{"formula": "2H-SiC", "sg": "P63mc", "case": "(10-10) surface, 10.7 Å film, hydrogen-capped", "xc": "r2SCAN+rVV10", "electron affinity (EA) [eV]": 2.0}
{"formula": "Cd3SSeTe(0 1 0) surface", "sg": "#44", "case": "slab thickness = 8.9 Å", "xc": "DFT-PBE", "electron affinity (EA) [eV]": 4.3}
{"formula": "beta-PbO", "sg": "Pbcm", "case": "sheet, 1 layer", "xc": "HSEsol", "electron affinity (EA) [eV]": 1.8}
{"formula": "ordered W0.5Mo0.5S2", "case": "2D sheet", "xc": "DFT-PBE", "electron affinity (EA) [eV]": 5.7}
{"formula": "zinc blende mercury(II) selenide(1 1 0) surface", "case": "slab thickness = 13.0 Å", "xc": "DFT (r2SCAN)", "electron affinity (EA) [eV]": 5.0}
{"formula": "YScN2", "sg": "P4/mmm", "case": "(110) surface, 7.1 Å film", "xc": "r2SCAN+rVV10", "electron affinity (EA) [eV]": 2.8}
{"formula": "NaBiSSe", "sg": "R3m", "case": "(11-20) surface, 4.1 Å film", "xc": "HSE06@PBE", "electron affinity (EA) [eV]": 2.5}
{"formula": "Li2PbGeS4(1 0 0) surface", "sg": "#121", "case": "slab thickness = 9.7 Å", "xc": "DFT-PBEsol", "electron affinity (EA) [eV]": 4.2}